First-principles data

Compound; Symmetry; Case; Method; Remark; Density of states within about 0.4 eV of the Fermi energy [states/eV per atom]
TiTaNb; P3m1; Sc replacing Ti (Sc_Ti), substitution level 1/9; HSE06; -; 1.019
ZrTa2AlC2; P63/mmc; neutral H interstitial, 48-atom cell; r2SCAN+D3(BJ)-ATM; doubtful: the average over energy may be far from the value at the Fermi level itself, and can even change the other way; 0.259